We ran rev-vdW-DF2 on the reaction CHNH* → CNH* + H* on Rh(111) and found that its dTS(C-H), breaking bond is 1.42 angstrom, its TS imaginary mode frequency with a frozen slab (absolute value) is 603 1/cm, its total net Bader charge of the adsorbed species in the TS geometry is -0.33 e and its ΔZPE‡ (forward) is -0.17 eV.

When a single Mn atom on unsupported monolayer hexagonal BN with one B vacancy at 2% equibiaxial tensile strain (adsorption site, 71-atom periodic sheet) is calculated with r2SCAN+rVV10, the highest occupied level relative to vacuum on the atom side is -4.28 eV and the lowest unoccupied molecular orbital (LUMO) energy with respect to the vacuum on the atom's side of the sheet is -3.73 eV.

When the aqueous cleavage of the Si-H bond of Si(SiH3)(PH2)(OH)-H (a cluster model of silicon with phosphorus) by HF2⁻ (plus 3 explicit H2O, etchant conc. 1 M, proceeding associatively) is calculated with ωB97M-V/C-PCM//B3LYP-D4 (remark: this method missed its lab check), the Gibbs free energy barrier at 25 °C (largest rise from the reactants or any preceding minimum) is 55.0 kJ/mol and the log₁₀(k_TST/s⁻¹) per bond (25 °C, [etchant] = 1 M) is 3.2.

We ran scalar-relativistic r2SCAN on an isolated pair of neutral Sc and Xe atoms (lowest electronic state found, spin-unrestricted) and found that its N↑ − N↓ at 0.8 Å separation is 1, its N↑ − N↓ at 0.9 Å separation is 1, its N↑ − N↓ at 1 Å separation is 3, its N↑ − N↓ at 1.1 Å separation is 5, its N↑ − N↓ at 1.2 Å separation is 5 and its N↑ − N↓ at 1.3 Å separation is 3.

When the gas-phase dissociative ionization e⁻ + Zn(iPr) → Zn + iPr⁺ + 2 e⁻ is calculated with r2SCAN-D4//ωB97X-D3(BJ) (remark: not checked against measurements), the 0 K thermochemical threshold energy is 7.76 eV.

We ran PBE0-D3(BJ)//ωB97X-D3(BJ) on H + AlCl3 → HCl + AlCl2 (abstraction, gas phase) (remark: the same calculation in ωB97M-V missed its lab check on activation energies; the saddle lies below the separated products) and found that its ΔH‡ (298 K, doublet path, vs. separated reactants) is 42.7 kJ/mol.

We ran r2SCAN ΔSCF on HSE06 geometries on an O atom (bonded to 1 H at 1.00 Å, 1 Zn at 1.87 Å and 1 In at 2.03 Å; bonded to the added H; 5.1 Å into the amorphous InGaZnO4 from the interface) at W on Ga's site with added H (charge +4; 5.9 Å into the amorphous InGaZnO4 from the interface) in a stack of a-SiO2/a-InGaZnO4 stack (model 2) (remark: atoms' shifts narrowly missed their lab check; one small model of the interface; includes a wider rearrangement of the stack) and found that its core-level shift (CLS) of O 1s from its mean binding energy inside the pristine (defect-free) amorphous InGaZnO4 is 1.75 eV.

We ran r2SCAN-D4//ωB97X-D3(BJ) on the reaction WOCl4(OH2)(g) + e⁻ → WOCl3(OH2)⁺(g) + Cl⁻(g) + e⁻ (remark: not checked against measurements) and found that its 0 K thermochemical threshold energy is 7.00 eV.